Crystal; System; Method; Remark; Result
NH2/NH-terminated amorphous Si3N4 (4.3 NH2/nm², 4.3 NH/nm²); "HfCl4 adsorbed on a full inhibitor layer of pinacolborane (bound by HBpin + H* → BC6H12O2* + H2; 1.7 per nm²), less one molecule per cell,, 1.16 nm² periodic slab model"; transition-state theory on ωB97M-V//r2SCAN+rVV10; "not checked against measurements; one patch of a glass that a learned potential made; the slab has a lower form; with estimated vibrations"; "activation energy of non-dissociative desorption at 250 °C (Arrhenius) 2.22 eV; log10 of the rate coefficient for molecular desorption in s⁻¹ at 150 °C -7.3; log10 of the rate coefficient for molecular desorption in s⁻¹ at 250 °C -2.2; log10 of the rate coefficient for molecular desorption in s⁻¹ at 350 °C 1.2"
amorphous SiO2 with 4.1 OH per nm²; "HfCl4 adsorbed on a full inhibitor layer of phenol (bound by phenol + OH* → C6H5O* + H2O; 4.1 per nm²), less one molecule per cell,, 1.45 nm² cell"; transition-state theory on ωB97M-V//r2SCAN+rVV10; "not checked against measurements; one patch of a glass that a learned potential made; the slab has a lower form; with estimated vibrations"; "activation energy of non-dissociative desorption at 250 °C (Arrhenius) 0.58 eV; log10 of the rate coefficient for molecular desorption in s⁻¹ at 150 °C 9.5; log10 of the rate coefficient for molecular desorption in s⁻¹ at 250 °C 10.9; log10 of the rate coefficient for molecular desorption in s⁻¹ at 350 °C 11.8"
bare Cu(111) surface; bis(acetylacetonato)dicarbonylruthenium adsorbed, 1.48 nm² periodic slab model; transition-state theory on rev-vdW-DF2//r2SCAN+rVV10; "this method missed its lab check on desorption; the adsorbed molecule has a nearly broken bond"; "activation energy of non-dissociative desorption at 250 °C (Arrhenius) 1.10 eV; log10 of the rate coefficient for molecular desorption in s⁻¹ at 150 °C 5.4; log10 of the rate coefficient for molecular desorption in s⁻¹ at 250 °C 7.9; log10 of the rate coefficient for molecular desorption in s⁻¹ at 350 °C 9.6; log10 of the rate coefficient for molecular desorption in s⁻¹ at 450 °C 10.8"
bare Rh(111) surface; MoOCl4 adsorbed, 0.99 nm² periodic slab model; transition-state theory on optB88-vdW//r2SCAN+rVV10; "not checked against measurements; a lower, reacted state exists; its electronic state is in doubt; r2SCAN+rVV10's magnetism here may be an artefact"; "activation energy of non-dissociative desorption at 250 °C (Arrhenius) 3.12 eV; log10 of the rate coefficient for molecular desorption in s⁻¹ at 150 °C -20.1; log10 of the rate coefficient for molecular desorption in s⁻¹ at 250 °C -12.9; log10 of the rate coefficient for molecular desorption in s⁻¹ at 350 °C -8.1; log10 of the rate coefficient for molecular desorption in s⁻¹ at 450 °C -4.7"
bare TiN(100); "MoCl5 adsorbed on a full inhibitor layer of octylphosphonic acid (bound by OctPO3H2 → PC8H18O3* + ½ H2; 5.0 per nm²), less one molecule per cell,, 1.78 nm² cell"; transition-state theory on optB88-vdW//r2SCAN+rVV10; "not checked against measurements; each molecule is taken to wait as the bound ion; the adsorbed precursor is ionized, so this holds only at about one per cell; with estimated vibrations"; "activation energy of non-dissociative desorption at 400 °C (Arrhenius) 1.47 eV; log10 of the rate coefficient for molecular desorption in s⁻¹ at 250 °C 2.6; log10 of the rate coefficient for molecular desorption in s⁻¹ at 400 °C 5.8; log10 of the rate coefficient for molecular desorption in s⁻¹ at 550 °C 7.8"
bare W(110) surface; "pentakis(dimethylamido)tantalum adsorbed on a full inhibitor layer of aniline (bound by aniline → C6H6N* + ½ H2; 2.7 per nm²), 1.48 nm² periodic slab model"; transition-state theory on optB88-vdW//r2SCAN+rVV10; "not checked against measurements; with estimated vibrations"; "activation energy of non-dissociative desorption at 250 °C (Arrhenius) 1.11 eV; log10 of the rate coefficient for molecular desorption in s⁻¹ at 150 °C 6.4; log10 of the rate coefficient for molecular desorption in s⁻¹ at 250 °C 9.0; log10 of the rate coefficient for molecular desorption in s⁻¹ at 350 °C 10.7"
amorphous MoO3 with 4.1 OH per nm² (a model of molybdenum's native oxide); "HfCl4 adsorbed on a full inhibitor layer of bis(dimethylamino)dimethylsilane (bound by SiMe2(NMe2)2 + H* → SiC4H12N* + C2H7N; 2.0 per nm²), less one molecule per cell,, 1.46 nm² cell"; transition-state theory on HSE06-D3(BJ)//r2SCAN+rVV10; "not checked against measurements; one patch of a glass that a learned potential made; with estimated vibrations"; "activation energy of non-dissociative desorption at 250 °C (Arrhenius) 1.19 eV; log10 of the rate coefficient for molecular desorption in s⁻¹ at 150 °C 3.6; log10 of the rate coefficient for molecular desorption in s⁻¹ at 250 °C 6.4; log10 of the rate coefficient for molecular desorption in s⁻¹ at 350 °C 8.2"
pristine (100) surface of TiC; "tetrakis(dimethylamido)hafnium adsorbed on a full inhibitor layer of butanethiol (bound by BuSH → C4H9S* + H*; 2.5 per nm²), less one molecule per cell,, 1.21 nm² periodic slab model"; transition-state theory on r2SCAN+rVV10; "not checked against measurements; crowded by its periodic images; with estimated vibrations"; "activation energy of non-dissociative desorption at 250 °C (Arrhenius) 2.06 eV; lg(A/s⁻¹) for desorption of the undissociated molecule, T = 250 °C 22.5; log10 of the rate coefficient for molecular desorption in s⁻¹ at 150 °C -2.2; log10 of the rate coefficient for molecular desorption in s⁻¹ at 250 °C 2.6; log10 of the rate coefficient for molecular desorption in s⁻¹ at 350 °C 5.7"
AlN(0001), with NH2 on three in four of the top Al atoms and NH3 on the rest, carrying the product of N-H* + Ru(EtCp)(NC4H4) → N-Ru(EtCp)* + pyrrole; H2 adsorbed, 1.00 nm² periodic slab model; transition-state theory on HSE06-D3(BJ)//r2SCAN+rVV10; "not checked against measurements; the polar slab has an unscreened field; the precursor's own reaction is doubtful"; "activation energy of non-dissociative desorption at 250 °C (Arrhenius) 0.00 eV; log10 of the rate coefficient for molecular desorption in s⁻¹ at 150 °C 12.5; log10 of the rate coefficient for molecular desorption in s⁻¹ at 250 °C 12.5; log10 of the rate coefficient for molecular desorption in s⁻¹ at 350 °C 12.5; log10 of the rate coefficient for molecular desorption in s⁻¹ at 450 °C 12.5"
amorphous WO3 with 4.1 OH per nm² (a model of tungsten's native oxide), carrying the product of O-H* + Ru(cymene)(chd) → O-Ru(chd)(cymene·H)*; H2 adsorbed, 1.46 nm² cell; transition-state theory on optB88-vdW//r2SCAN+rVV10; "not checked against measurements; one patch of a glass that a learned potential made"; "activation energy of non-dissociative desorption at 250 °C (Arrhenius) 0.01 eV; log10 of the rate coefficient for molecular desorption in s⁻¹ at 150 °C 11.9; log10 of the rate coefficient for molecular desorption in s⁻¹ at 250 °C 12.0; log10 of the rate coefficient for molecular desorption in s⁻¹ at 350 °C 12.0; log10 of the rate coefficient for molecular desorption in s⁻¹ at 450 °C 11.9"
amorphous HfO2 film surface with an areal OH density of 6.7/nm²; "diethylzinc adsorbed on a full inhibitor layer of butanethiol (bound by BuSH + OH* → C4H9S* + H2O; 3.3 per nm²), 1.19 nm² periodic slab model"; transition-state theory on r2SCAN+rVV10; "not checked against measurements; one patch of a glass that a learned potential made; with estimated vibrations"; "activation energy of non-dissociative desorption at 250 °C (Arrhenius) 0.67 eV; lg(A/s⁻¹) for desorption of the undissociated molecule, T = 250 °C 18.4; log10 of the rate coefficient for molecular desorption in s⁻¹ at 150 °C 10.4; log10 of the rate coefficient for molecular desorption in s⁻¹ at 250 °C 12.0; log10 of the rate coefficient for molecular desorption in s⁻¹ at 350 °C 13.0"
bare Mo(110) surface; WCl5 adsorbed, 1.12 nm² periodic slab model; transition-state theory on rev-vdW-DF2//r2SCAN+rVV10; this method missed its lab check on desorption; "activation energy of non-dissociative desorption at 250 °C (Arrhenius) 5.55 eV; log10 of the rate coefficient for molecular desorption in s⁻¹ at 150 °C -48.1; log10 of the rate coefficient for molecular desorption in s⁻¹ at 250 °C -35.4; log10 of the rate coefficient for molecular desorption in s⁻¹ at 350 °C -26.9; log10 of the rate coefficient for molecular desorption in s⁻¹ at 450 °C -20.7"
bare Ru(0001) surface; "RuO4 adsorbed on a full inhibitor layer of butyltrihydroxysilane (bound by Si(nBu)(OH)3 → SiC4H11O3* + ½ H2; 5.1 per nm²), 1.57 nm² periodic slab model"; transition-state theory on r2SCAN+rVV10; "not checked against measurements; the adsorbed precursor is ionized, so this holds only at about one per cell; with estimated vibrations"; "activation energy of non-dissociative desorption at 250 °C (Arrhenius) 0.88 eV; lg(A/s⁻¹) for desorption of the undissociated molecule, T = 250 °C 15.4; log10 of the rate coefficient for molecular desorption in s⁻¹ at 150 °C 4.8; log10 of the rate coefficient for molecular desorption in s⁻¹ at 250 °C 6.9; log10 of the rate coefficient for molecular desorption in s⁻¹ at 350 °C 8.2"
hydroxylated (0001) surface of hexagonal La2O3 with 10.0 OH groups per nm²; tricarbonyl(trimethylenemethane)ruthenium adsorbed, 1.20 nm² periodic slab model; transition-state theory on rev-vdW-DF2//r2SCAN+rVV10; "not checked against measurements; includes a rearrangement of the surface; the slab has a lower form; the surface has many forms, and lower ones may exist"; "activation energy of non-dissociative desorption at 250 °C (Arrhenius) 0.48 eV; log10 of the rate coefficient for molecular desorption in s⁻¹ at 150 °C 11.4; log10 of the rate coefficient for molecular desorption in s⁻¹ at 250 °C 12.5"
wurtzite CoO(0001) with 5.7 bridging OH per nm² (a model of native cobalt oxide); "MoO2Cl2 adsorbed on a full inhibitor layer of aniline (bound by aniline + OH* → C6H6N* + H2O; 3.6 per nm²), 1.40 nm² periodic slab model"; transition-state theory on optB88-vdW//r2SCAN+rVV10; "not checked against measurements; this method nearly closes the oxide's gap; with estimated vibrations"; "activation energy of non-dissociative desorption at 400 °C (Arrhenius) 2.06 eV; log10 of the rate coefficient for molecular desorption in s⁻¹ at 250 °C -2.0; log10 of the rate coefficient for molecular desorption in s⁻¹ at 400 °C 2.5; log10 of the rate coefficient for molecular desorption in s⁻¹ at 550 °C 5.3"
bare Pt(111) surface; (cyclopentadienyl)tris(dimethylamido)hafnium adsorbed, 1.07 nm² periodic slab model; transition-state theory on rev-vdW-DF2//r2SCAN+rVV10; "this method missed its lab check on desorption; its electronic state is in doubt"; "activation energy of non-dissociative desorption at 250 °C (Arrhenius) 2.48 eV; log10 of the rate coefficient for molecular desorption in s⁻¹ at 150 °C -6.2; log10 of the rate coefficient for molecular desorption in s⁻¹ at 250 °C -0.5; log10 of the rate coefficient for molecular desorption in s⁻¹ at 350 °C 3.3; log10 of the rate coefficient for molecular desorption in s⁻¹ at 450 °C 6.0"
bare cubic TaN(100), distorted; trimethoxy(propyl)silane adsorbed, 1.54 nm² cell; transition-state theory on rev-vdW-DF2//r2SCAN+rVV10; "not checked against measurements; a structure isn't fully relaxed; its electronic state is in doubt; the ideal slab's distortion is peculiar to this cell"; "activation energy of non-dissociative desorption at 250 °C (Arrhenius) 2.72 eV; log10 of the rate coefficient for molecular desorption in s⁻¹ at 150 °C -10.6; log10 of the rate coefficient for molecular desorption in s⁻¹ at 250 °C -4.4; log10 of the rate coefficient for molecular desorption in s⁻¹ at 350 °C -0.2; log10 of the rate coefficient for molecular desorption in s⁻¹ at 450 °C 2.8"
Al2O3 (amorphous, 7.2 surface F per nm²); "bis(ethylcyclopentadienyl)ruthenium adsorbed on a full inhibitor layer of (dimethylamino)trimethylsilane (bound by SiMe3(NMe2) → SiMe3(NMe2)*; 0.9 per nm²), 1.11 nm² periodic slab model"; transition-state theory on r2SCAN+rVV10; "not checked against measurements; crowded by its periodic images; one patch of a glass that a learned potential made; the slab has a lower form; with estimated vibrations"; "activation energy of non-dissociative desorption at 250 °C (Arrhenius) 0.93 eV; lg(A/s⁻¹) for desorption of the undissociated molecule, T = 250 °C 18.2; log10 of the rate coefficient for molecular desorption in s⁻¹ at 150 °C 7.1; log10 of the rate coefficient for molecular desorption in s⁻¹ at 250 °C 9.3; log10 of the rate coefficient for molecular desorption in s⁻¹ at 350 °C 10.7"